At the r2SCAN level, a small electron polaron in Ag2Ga2Se3S (C2) (remark: no self-trapped carrier was found) shows a trapping energy of 0.00 eV. According to r2SCAN, a small electron polaron in HfS2 (Fd-3m) (remark: no self-trapped carrier was found) has a trapping energy of 0.00 eV. At the r2SCAN level, a small electron polaron in ordered Sc0.25Ga0.75N (Cm) (remark: no self-trapped carrier was found) shows a trapping energy of 0.00 eV. At the r2SCAN level, a small electron polaron in YSi3N5 (P212121) shows a trapping energy of 0.51 eV, a level position below the CBM of 2.27 eV, a distortion energy E_dist of 1.76 eV and a hopping activation energy E_a of 0.22 eV. At the r2SCAN level, a self-trapped hole (STH) in RbZn2(HPO4)(PO4) (P-1) shows a trapping energy of 0.84 eV, an energy level above the valence band maximum of 2.28 eV and a distortion energy E_dist of 1.44 eV. According to r2SCAN+rVV10, a self-trapped electron in HfI4 (C2/c) has a trapping energy of 0.15 eV, a level position below the CBM of 0.62 eV and a distortion energy E_dist of 0.47 eV. According to r2SCAN, a small electron polaron in BaMg3(CO3)4 (R32) has a trapping energy of 1.82 eV, a level position below the CBM of 4.39 eV, a distortion energy E_dist of 2.57 eV and a hopping activation energy E_a of 0.91 eV. According to r2SCAN, a self-trapped hole (STH) in Cs4Mg3H10 (Cmce) has a trapping energy of 0.39 eV, an energy level above the valence band maximum of 2.25 eV and a distortion energy E_dist of 1.86 eV. According to r2SCAN+rVV10, a self-trapped hole (STH) in CdAlAsSe (R3m) (remark: no self-trapped carrier was found) has a trapping energy of 0.00 eV. At the r2SCAN+rVV10 level, a small electron polaron in CuTiPSe5 (P-1) (remark: no self-trapped carrier was found) shows a trapping energy of 0.00 eV. At the r2SCAN level, a self-trapped hole (STH) in barite (BaSO4) shows a trapping energy of 1.06 eV, an energy level above the valence band maximum of 2.58 eV and a distortion energy E_dist of 1.52 eV. At the r2SCAN level, a self-trapped hole (STH) in Ca2B6O11 (P21/c) shows a trapping energy of 0.97 eV, an energy level above the valence band maximum of 2.36 eV, a distortion energy E_dist of 1.39 eV and a hopping activation energy E_a of 0.97 eV. At the r2SCAN+rVV10 level, a self-trapped hole in GaS (P-6m2) (remark: no self-trapped carrier was found) shows a trapping energy of 0.00 eV. According to r2SCAN+rVV10, a small electron polaron in Ba2MgBi2 (Cmc21) (remark: no self-trapped carrier was found) has a trapping energy of 0.00 eV. According to r2SCAN+rVV10, a small electron polaron in C17H17O5P (P21) has a trapping energy of 0.28 eV, a level position below the CBM of 0.61 eV, a distortion energy E_dist of 0.33 eV and a hopping activation energy E_a of 0.05 eV. According to r2SCAN, a self-trapped hole (STH) in majindeite (Mg2Mo3O8) has a trapping energy of 0.42 eV, an energy level above the valence band maximum of 0.96 eV, a distortion energy E_dist of 0.54 eV and a hopping activation energy E_a of 0.12 eV. At the r2SCAN level, a self-trapped electron in CuBeGaSe3 (Cm) (remark: no self-trapped carrier was found) shows a trapping energy of 0.00 eV. According to r2SCAN+rVV10, a self-trapped hole in C4H6N8S2 (P21/c) has a trapping energy of 0.33 eV, an energy level above the valence band maximum of 0.68 eV, a distortion energy E_dist of 0.35 eV and a hopping activation energy E_a of 0.07 eV. According to r2SCAN, a self-trapped electron in KLiYF5 (P21/c) has a trapping energy of 0.84 eV, a level position below the CBM of 2.54 eV and a distortion energy E_dist of 1.70 eV. At the r2SCAN+rVV10 level, a self-trapped hole (STH) in BaCaZnP2 (Cmc21) (remark: no self-trapped carrier was found) shows a trapping energy of 0.00 eV. According to r2SCAN, a small electron polaron in La3Cu3Sb4 (I-43d) (remark: no self-trapped carrier was found) has a trapping energy of 0.00 eV. At the r2SCAN level, a self-trapped hole in SrZn2As2 (P-3m1) (remark: no self-trapped carrier was found) shows a trapping energy of 0.00 eV. At the r2SCAN level, a small electron polaron in TlPt2Se3 (P-3m1) (remark: no self-trapped carrier was found) shows a trapping energy of 0.00 eV. According to r2SCAN, a self-trapped hole (STH) in Sr2InNbO6 (P21/c) has a trapping energy of 0.59 eV, an energy level above the valence band maximum of 1.74 eV and a distortion energy E_dist of 1.15 eV.